Simulation summary

Formula & Space group & Theory & Electric field gradient V$_{zz}$ at Pd [×10²¹ V/m²] & Pd quadrupolar asymmetry parameter η$_Q$ & Magnitude of C$_Q$(Pd) [MHz] & Frequency of the uppermost Pd NQR line [MHz] \\
\hline
monoclinic PdCu$_3$Al$_2$ & C2/m & r2SCAN & -3.65 & 0.89 & 58.2 & 15.7 \\